Simulation summary

At the r2SCAN level, the (100) surface of Ru2Ir3Co2 [C2/m] (8.7 Å film) shows a mean NN distance of 2.532 Å, a film thickness t from the outermost nuclear positions of 7.804 Å and a min. internuclear distance of 2.476 Å. At the HSE06 level, the (001) facet of monoclinic ordered In₀.₅Ga₀.₅AlO₃ [C2/c] (5.2 Å slab) shows a mean NN distance of 1.827 Å, a film thickness t from the outermost nuclear positions of 4.189 Å and a min. internuclear distance of 1.737 Å. At the r2SCAN level, the (101) surface of Ti4WGe3 [I4/mcm] (4.5 Å film) shows a mean NN distance of 2.551 Å, a film thickness t from the outermost nuclear positions of 2.958 Å and a min. internuclear distance of 2.471 Å. At the r2SCAN level, the (10-11) facet of hexagonal Cr₆YGe₆ [P6/mmm] (3.9 Å slab) shows a mean NN distance of 2.329 Å, a film thickness t from the outermost nuclear positions of 4.753 Å and a min. internuclear distance of 2.114 Å. According to r2SCAN, the (001) facet of MnP-type NiSi (11.0 Å slab) has a mean NN distance of 2.260 Å, a film thickness t from the outermost nuclear positions of 9.702 Å and a min. internuclear distance of 2.232 Å. At the r2SCAN level, the (010) facet of orthorhombic PbN₃Br [Pnma] (4.2 Å slab) shows a mean NN distance of 1.766 Å, a film thickness t from the outermost nuclear positions of 3.042 Å and a min. internuclear distance of 1.162 Å. At the r2SCAN level, the (11-20) surface of SrCuGe [P63/mmc] (4.1 Å film) shows a mean NN distance of 2.574 Å, a film thickness t from the outermost nuclear positions of 2.044 Å and a min. internuclear distance of 2.264 Å. According to PBEsol, the (110) facet of orthorhombic In₂Y₃La [Pmc2₁] (9.3 Å slab) has a mean NN distance of 3.080 Å, a film thickness t from the outermost nuclear positions of 7.665 Å and a min. internuclear distance of 2.984 Å.